Simulation summary

formula & system & method & remark & reaction energy (final less initial state) [eV] \\
\hline
Si dangling bond with two N and one O back bonds near the Si(001)/Si$_4$O$_5$N$_2$ interface & 1.9 Å into the amorphous Si4O5N2 from interface 1, total charge 0, reaction: Si-Cl + H2O → Si-OH + HCl & RPBE & one path at one site in one model; not checked against measurements & -0.20 \\